CaIn₄MgNi₂ (Amm2)
functional: HSE06
density of states within about 0.4 eV of the Fermi energy: 0.319 states/eV per atom

(11-20)-oriented PRbZn surface (P6₃/mmc), 4.1 Å film
functional: HSE06
electron affinity χ: 1.31 eV

(100)-oriented Rh₃W surface (Pmmn), 10.8 Å film
functional: r²SCAN
density of states within about 0.2 eV of the Fermi energy: 1.021 states/eV per atom

(001)-oriented Cs₂MoO₂S₂ surface (C2/c), 8.7 Å film
functional: PBEsol
electron affinity χ: 3.09 eV

MoRuTaTi (F-43m), Ru_Ti⁰, 32-atom cell, from the pure elements
functional: PBEsol
formation energy E_f: 1.14 eV

(100)-oriented IrNb surface (Pmma), 20.5 Å film
functional: r²SCAN
theoretical bandgap energy: 0.00 eV
experimental value: bulk IrNb (phase not stated): band gap = 0 eV (a metal, no gap)

Hf₂Rh₄ScZn (R-3m), Hg_Zn, 1 in 4
functional: r²SCAN+D3(BJ)-ATM
density of states within about 0.4 eV of the Fermi energy: 0.522 states/eV per atom

KLaO₆Ti₂ (Amm2), Se_O (site 3 of 3), 1 in 24
functional: GW (G0W0@r²SCAN)
theoretical widest band gap in the vicinity of the Fermi level: 3.554 eV
theoretical energy separation between the highest filled and lowest empty states: 3.554 eV

B2 MnNi (Pm-3m)
functional: PBEsol
density of states within about 0.4 eV of the Fermi energy: 0.803 states/eV per atom
spin polarization P close to the Fermi level: -40.90 %
maximum site-projected spin moment: 3.425 μB

CoNi₂Ru₃TiW (P-4m2)
functional: r²SCAN
lattice constant a: 3.703 Å
lattice parameter c: 7.471 Å
ρ: 11.53 g cm⁻³
mean nearest-neighbour (NN) spacing: 2.587 Å
average distance between Co and its 12 nearest neighbours: 2.592 Å
average distance between Ni and its 12 nearest neighbours: 2.626 Å

SnPtGe (F-43m), (110) surface, 11.0 Å film
functional: HISS
remark: doubtful
density of states within about 0.2 eV of the Fermi energy: 0.279 states/eV per atom

BeGeN2 (I-42d)
functional: LDA
direction-averaged hole mass m_h (harmonic mean): 0.531 m0